When a surface Hf atom (bonded to 4 F and 4 O; 2.2 Å below the adsorbate-free surface's top heavy atom) beside intact adsorbed W(CO)6 on fluorinated monoclinic HfO2(-111), with 18.3 F per nm² (coverage 0.76 per nm²) is calculated with r2SCAN on r2SCAN+rVV10 geometries (remark: the surface is metastable, as it has a lower form; a bond of the surface opens; less sure, as electrons probably drifted into a level that the hole pulls down), the Bader charge of Hf with the core hole (hole charge included) is 2.88 e.

We ran r2SCAN on r2SCAN+rVV10 geometries on a Hf atom (bonded to 3 N and 5 C, and to O of the surface) of intact adsorbed HfCp(NMe2)3 on bare bixbyite In2O3(111) (coverage 0.56 per nm²) (remark: at best metastable, as a reacted form is lower) and found that its Q_Bader of Hf (ground state) is 2.35 e, its Bader charge of Hf with the core hole (hole charge included) is 2.29 e and its screening electrons gained by the adsorbate with the core hole (Bader count, which overstates charge transfer) is 0.26.